[DFT (PBE)] rhombohedral InGaAl2O6 (R3, #146), neutral Ga-on-In antisite defect (Ga_In), 40-atom supercell, elemental reference states (remark: doubtful: it includes the strain energy of another functional's geometry): E_f = -0.99 eV